Within GFN1-xTB (tight binding), AlCN$_{4}$Ti$_{4}$ (R3m, No. 160) is found to have a volume per atom of 8.8 Å³/atom.

When unstrained AgLi (CsCl type, Pm-3m) is measured, the density is 5.99 g/cm³. AgLi (P3m1, No. 156) ([11$\bar{2}$0] axis strained uniaxially by +3%) was studied in PBE, where its lattice parameter along the a axis equals 2.897 Å, its length of lattice vector c equals 9.434 Å, its volumetric mass density equals 5.411 g cm⁻³, its average nearest-neighbour interatomic distance equals 2.759 Å, its minimum first-shell distance around Ag equals 2.759 Å and its first-shell Ag bond distance (max.) equals 3.022 Å.